Calculated properties

We ran r2SCAN on monoclinic Pb3Sn3S2Te4 [Pm, No. 6] and found that its heat of formation is -0.4 eV atom⁻¹.
When Mn2Rh2Co2AlGa [P-4m2] (2 + 2 superlattice) is calculated with r2SCAN, the heat of formation is -0.5 eV atom⁻¹.